At the HSE06 (partly with r2SCAN force constants) + T-matrix and Boltzmann transport level, Y on Si's site in zinc-blende GeSi in F-43m (ordered model, charge +1, Y relaxed off the site, no free-carrier scattering, 1e20 defects/cm³) (remark: the same calculation in r2SCAN missed its lab check on dopants that give free carriers; rough, as its electronic state depends on the k-points; the real, disordered material conducts heat much less well) shows a lattice thermal conductivity at 200 K of 40.6 W/(m K), a lattice thermal conductivity at 400 K of 24.8 W/(m K) and a lattice thermal conductivity at 600 K of 19.6 W/(m K).
According to HSE06 ΔSCF on r2SCAN geometries, a Zn atom (neighbours O at 1.94, 2.00 and 2.00 Å; H at 1.93 Å; nearest metal In at 3.09 Å; 1.93 Å from the defect) at an O vacancy holding one H (charge +1; as H on metal; the missing O was bonded to 2 In and 2 Zn; nearest metals Zn at 2.0 Å, In at 2.1 Å, In at 2.4 Å, Zn at 2.6 Å and Zn at 3.1 Å) in amorphous In-Ga-Zn oxide (In:Ga:Zn = 3:1:1) (remark: not checked against measurements; a learned potential made the glass; without the cell's charged background, about 0.2 eV higher per unit of positive charge) has a core-level Zn 2p binding-energy shift (relative to its element's mean in the defect-free film) of 0.27 eV.
At the DFT-HSE06 level, a Zr_i center in monoclinic ZrO2 in P21/c, no. 14 (charge +3, spin 1/2, about C1 symmetry, nucleus: O with 4 Zr at 2.03 to 2.25 Å, 2.03 Å from the atom with the most spin) shows a principal ¹⁷O hyperfine value (smallest in size) of 2.41 MHz, a principal ¹⁷O hyperfine value (middle in size) of 2.74 MHz, a principal ¹⁷O hyperfine value (largest in size) of -9.12 MHz and a core-polarization part of the isotropic ¹⁷O hyperfine coupling of 2.32 MHz.
At the harmonic transition-state theory on r2SCAN+rVV10//rev-vdW-DF2 level, the reaction Ta(N(CH3)2)(NH2)* → Ta(N(CH3)2)* + NH2* on N-terminated ε-TaN(10-11) (remark: the same calculation in rev-vdW-DF2 missed its lab check on barriers) shows a log10 of the forward rate constant in s⁻¹ (200 °C) of 3.7, a log10 of the forward rate constant in s⁻¹ (300 °C) of 5.3, a log10 of the forward rate constant in s⁻¹ (400 °C) of 6.5 and a log10 of the backward rate constant in s⁻¹ (300 °C, per site at unit coverages) of 3.6.
At the DFT-r2SCAN level, a nearest-neighbor Va_As–Si_As pair in cubic GaAs (charge +2) (remark: such values missed their lab check; one k-point can split like atoms by about 0.3 eV) shows an initial-state As 3d binding-energy shift from the perfect crystal (one atom 6.0 Å from the defect's centre) of 0.20 eV and an initial-state As 3d binding-energy shift from the perfect crystal (one atom 6.1 Å from the defect's centre) of 0.63 eV.
According to HSE06 + Boltzmann transport with a constant relaxation time, hexagonal Nb5Ge3 (r2SCAN structure) (remark: the same calculation in r2SCAN missed its lab check on Hall coefficients for a constant mean free path; the mean Hall coefficient's sign depends on the scattering that is assumed) has an ordinary weak-field Hall coefficient at 295 K (negative if electron-like) (field along a) of -4.70 ×10⁻¹⁰ m³/C, an ordinary weak-field Hall coefficient at 295 K (negative if electron-like) (field along c) of -14.1 ×10⁻¹⁰ m³/C and an ordinary weak-field Hall coefficient at 295 K (negative if electron-like) (averaged over directions) of -7.83 ×10⁻¹⁰ m³/C.
According to r2SCAN on r2SCAN+rVV10 geometries, a surface O atom (bonded to In, and to Ta of the adsorbate; accepting an H bond from O; 0.1 Å above the adsorbate-free surface's top heavy atom) beside intact adsorbed TaCl5 on amorphous InGaZnO4 surface with OH at an areal density of 6.9 nm⁻² (coverage 0.86 per nm²) (remark: one small patch, and a learned potential made the glass; the surface is metastable, as it has a lower form; at best metastable, as a reacted form is lower; a bond of the surface opens) has a Bader charge of O (ground state) of -1.13 e and a Bader charge of O (with the core hole, counting its charge) of -0.72 e.
According to scalar-relativistic r2SCAN, an isolated neutral Be–Hf atom pair (lowest electronic state found, positive if the Hf end is positive) has a dipole moment (1 Å apart) of 3.33 D, a dipole moment (1.1 Å apart) of 3.34 D, a dipole moment (1.2 Å apart) of 3.18 D, a dipole moment (1.3 Å apart) of 2.92 D, a dipole moment (1.4 Å apart) of 2.66 D and a dipole moment (1.5 Å apart) of 2.53 D.
According to r2SCAN+rVV10, the reaction Si-O + HCl → Si-Cl + H-O of one molecule with one Si-O bond in amorphous SiO2 network averaging 1/6 OH group per Si atom (model stoichiometry Si36O75H6) (at one 1.6 Å bond picked as typical, with the attacked Si bonded to 4 O, and the leaving O to 2 Si at an angle of 150° to the bond, at the transition state) (remark: the glass is a bond-switching model) has an imaginary wavenumber with the rest of the glass held still of 18 cm-1, a distance from the attacked Si to the leaving O of 1.81 Å, a distance from the attacked Si to the molecule's Cl of 2.37 Å, a distance from the molecule's Cl to the transferred H of 1.87 Å and a distance from the leaving O to the transferred H of 1.03 Å.
At the RPBE on r2SCAN+rVV10 geometries level, the short-circuited W(110)/Pca2_1-Hf0.5Zr0.5O2(001)/W(110) heterostructure (8 cation planes thick, ordered alloy, bcc W strained to fit the film, abrupt single-domain model, polarization counted from cubic fluorite, with Ta in place of all the outermost cations and 1/2 O added for each outermost cation at its top interface, polarized toward the top interface) (remark: not checked against measurements) shows a shift of the top interface's electron barrier from the stoichiometric interface's of -0.66 eV.
At the r2SCAN on r2SCAN+rVV10 geometries level, a surface Al atom (bonded to 5 O; 0.7 Å below the adsorbate-free surface's top heavy atom) beside reacted SiF2 (split into Si (on O) and 2 × F (on Al)) on bare α-Al2O3 (0001) substrate (coverage 0.73 per nm²) (remark: other products may be lower) shows a Bader charge of Al (ground state) of 2.48 e and a Bader charge of Al (with the core hole, counting its charge) of 2.92 e.
At the B3LYP-D4/C-PCM with no outer waters level, the monocation [Co(NCS)(H2O)5]⁺ in water solution (octahedral, quartet, ligand bound by 1 N; ligand, in any protonation state: thiocyanate) shows a highest harmonic wavenumber of 3830 cm-1.
At the DFT-r2SCAN level, calcium-doped Hf0.5Zr0.5O2 in the polar Pca2_1 phase, Ca on 3.12% of cation sites with compensating V_O on 1.56% of O sites ((111) film at +1% biaxial strain, one quasi-random Zr16Hf15CaO63 cell, uniform polarization reversal with the polar and spacer layers swapping roles) (remark: the same calculation in r2SCAN+rVV10 missed its lab check; real films switch at far lower fields) shows an intrinsic coercive field from the path's steepest slope (forward) of 9.9 MV/cm and an intrinsic coercive field from the path's steepest slope (backward) of 10.0 MV/cm.
According to harmonic transition-state theory on RPBE//rev-vdW-DF2, WBr5* + Zn* -> WBr4* + ZnBr* on W (110) (remark: only an estimate, as no saddle converged) has a log10 of the forward rate constant in s⁻¹ (200 °C, per site at unit coverages) of 9.6, a log10 of the forward rate constant in s⁻¹ (300 °C, per site at unit coverages) of 10.2, a log10 of the forward rate constant in s⁻¹ (400 °C, per site at unit coverages) of 10.5 and a log10 of the backward rate constant in s⁻¹ (300 °C, per site at unit coverages) of 4.8.
According to DFT-r2SCAN, a Zn atom (bonded to 4 O at 1.92 to 2.00 Å) in non-crystalline In–Ga–Zn oxide with [In]:[Ga]:[Zn] = 5:1:6 (defect-free, quenched sample 2) (remark: such values missed their lab check; a learned potential made the glass) has a quadrupole coupling C_Q of ⁶⁷Zn of 9.9 MHz and a field-gradient asymmetry η of 0.50.
According to ωB97M-V/C-PCM//B3LYP-D4, Si–O bond cleavage in Si(OSiH3)2(OH)-OSiH3 (SiO2 cluster model) by HF with H3PO4 in aqueous solution (3 further explicit waters, etchant at 1 mol/L, its parts already together, associative path) (remark: this method missed its lab check; the change with temperature is unreliable) has a log10 of the Eyring rate per bond in s⁻¹ (80 °C, 1 mol/L of preassociated etchant) of 0.9 and a log10 of the Eyring rate per bond in s⁻¹ (160 °C, 1 mol/L of preassociated etchant) of 1.0.
According to transition-state theory on rev-vdW-DF2//r2SCAN+rVV10, the reaction Ru(C6H6)(chd) → C12H13Ru* + H* (by C-H scission; Ru(C6H6)(chd) = (benzene)(1,3-cyclohexadiene)ruthenium) at a full inhibitor layer of butanethiol (bound by BuSH → C4H9S* + ½ H2; 5.7 per nm²), less one molecule per cell, on bare Ru(0001) (1.57 nm² cell, gas at 10 Pa) (remark: not checked against measurements; an unconfirmed saddle; assumes that the H is carried off; with estimated vibrations) has a log10 of the net rate per site in s⁻¹, ignoring competing reactions (150 °C) of -12.9, a log10 of the net rate per site in s⁻¹, ignoring competing reactions (250 °C) of -10.6 and a log10 of the net rate per site in s⁻¹, ignoring competing reactions (350 °C) of -9.1.
At the B3LYP-D4/C-PCM level, the second transition state in the aqueous cleavage of the Si-N bond of SiF3-NHSiH3 (a cluster model of silicon nitride) by NH2OH (by its O) (3 further explicit waters, etchant at 1 mol/L, associative path; at this point: H transfer) shows a Si-N distance (bond to the leaving group) of 1.710 Å and a magnitude of the imaginary frequency of 176 cm-1.
At the DFT-r2SCAN level, an O atom (bonded to 3 Ga; 2.60 Å from the defect) at an O vacancy holding one H (charge -1; as H on metal; the missing O was bonded to 2 Ga and 2 Zn; nearest metals Ga at 1.1 Å, Ga at 1.7 Å, Zn at 2.5 Å, Ga at 3.2 Å and Zn at 3.4 Å) in amorphous Ga-Zn-O with Ga:Zn = 2:1 (remark: such values missed their lab check; a learned potential made the glass; metals trap two of the electrons, and in HSE06 such forms are almost never as stable as charge +1; includes a lasting rearrangement of the glass) shows a quadrupole coupling C_Q of ¹⁷O of 5.38 MHz and a field-gradient asymmetry η of 0.43.
At the ωB97M-V//ωB97X-D3(BJ) level, the reaction Ti(SH)3(g) → Ti(SH)2(g) + SH(g) (remark: not checked against measurements) shows a bond dissociation energy at 0 K of 3.27 eV.
According to PBEsol (partly with r2SCAN force constants) + T-matrix and Boltzmann transport, a Pd_Ge center in diamond-cubic Ge in Fd-3m, no. 227 (neutral, 1e20 defects/cm³) (remark: the same calculation in r2SCAN missed its lab check; the change in the bonds probably reaches beyond the atoms calculated; rough, as its electronic state depends on the k-points; the host's gap nearly or wholly closes in this functional; rough, as an atom is too loosely held to be harmonic; the force constants are rough) has a reduction of the lattice thermal conductivity at 300 K of 70 % and an added thermal resistivity at 300 K of 48 m K/kW.
According to r2SCAN+rVV10, the reaction Hf(HCOO)2* + 2 F* → Hf vacancy + HfF2(HCOO)2(g) at a top Hf atom (originally bonded to already come out onto the surface, 6.3 Å from its site, and has 6 F) on fluorine-terminated m-HfO2(-111) with a F surface density of 18.3 nm⁻² (in a rebuilt form of the surface, 1.31 nm² cell) (remark: not checked against measurements; the surface has many rebuilt forms, and lower ones may exist; the surface is metastable, as it has a lower form) has a desorption energy of the etch product of 3.89 eV.
At the DFT-HSE06 level, magnesium-doped HfO2 in the polar Pca2_1 phase, Mg on 9.38% of cation sites with compensating V_O on 4.69% of O sites (stress-free, one quasi-random Hf29Mg3O61 cell) (remark: not checked against measurements) shows a computed band gap (counting any defect levels) of 5.30 eV.
According to ωB97M-V//r2SCAN+rVV10, the reaction O-H* + MoO2Cl2 → O-MoO2Cl* + HCl (first ligand exchange) on hydroxylated rutile SnO2 (110) surface with terminal and bridging OH densities of 4.7 and 4.7 nm⁻² respectively (1.29 nm² cell) (remark: not checked against measurements; sensitive to the slab's thickness) has an adsorption energy before reaction (negative if bound) of -1.08 eV, a reaction energy (from the separated reactants to the separated products) of -0.32 eV, a reaction energy (from the separated reactants to the separated products, at the best site found) of -0.41 eV, a reaction energy (from the separated reactants to the adsorbed products, before desorption) of -0.44 eV and a desorption energy of the gaseous product of 0.12 eV.